Calculated properties

Q: What does r2SCAN+SOC give for La2Cu2O5 (Pbam) (-0.8% biaxial strain in the (100) plane)?
A: The density of electronic states g(E) within roughly 0.4 eV on either side of the Fermi level is 0.239 states/eV per atom.

Q: What does r2SCAN give for Y5PAs4 (Immm)?
A: The mass density is 5.290 g/cm^3, the mean NN distance is 2.886 angstrom, the unit-cell edge length a is 4.097 angstrom, the length of lattice vector b is 5.797 angstrom, the lattice parameter c is 20.49 angstrom and the mean distance d_avg of the 6 nearest atoms from the Y site is 2.898 angstrom.

Q: What does PBEsol give for TiMoRu₂ (P4/mmm, no. 123)?
A: The mean magnitude of the group velocity on the Fermi surface is 4.322 10⁵ m/s, the VRH shear modulus G is 111.2 GPa, the Hill-averaged Young's modulus is 293.1 GPa, the elastic stiffness coefficient c11 is 447.3 GPa, the elastic stiffness coefficient c12 is 147.4 GPa and the elastic stiffness coefficient c13 is 215.5 GPa.

Q: What does EAM (force field) give for Co₃AgCu₂Au₂ (R3m, no. 160)?
A: The elastic stiffness coefficient c11 is 219.9 GPa, the elastic stiffness coefficient c12 is 113.4 GPa, the elastic stiffness coefficient c13 is 84.99 GPa, the elastic stiffness coefficient c33 is 223.2 GPa and the elastic stiffness coefficient c44 is 23.22 GPa.

Task: estimate the LDA result for MgLaPd₂ (R-3m, no. 166).
Answer: power reflection coefficient at 589 nm 45.15 %, RI at 589 nm 2.370, absorption index k at 589 nm 2.435, RI at 193 nm 0.988 and absorption index k at 193 nm 1.630

Q: What does r2SCAN+D3(BJ) give for RuO₄ (C2/c, no. 15) (-2% (100) biaxial strain)?
A: The maximum first-shell bond length around ruthenium is 1.688 angstrom and the (100) out-of-plane strain is 1.149 %.

Q: What does WC give for LiCrTe₂ (P-3m1, no. 164)?
A: The bulk elastic modulus is 44 GPa.

Task: estimate the HSE06 result for Ta3FePt (Cmme) (on the lattice of Ta3FeNi).
Answer: density of electronic states g(E) within roughly 0.4 eV on either side of the Fermi level 0.579 states/eV per atom, electron spin polarization in an energy window around EF -14.08 % and maximum local spin moment 2.832 Bohr magnetons